First-principles data

DD-PBE0 on HSE06 geometries run on silicon (Si), Cr_i-C_Si complex, charge 0, spin 2, about Cs symmetry, nucleus: Si with 1 C at 1.94 Å, 3 Si at 2.33 to 2.48 Å and 1 Cr at 2.56 Å, 2.56 Å from the atom with the most spin, mean of 2 alike (remark: the isotropic part lacks core polarization) finished: ²⁹Si isotropic hf coupling (Axx + Ayy + Azz)/3 = 4.89 MHz, axial component b of the ²⁹Si hyperfine tensor (A∥ = a + 2b) = -0.81 MHz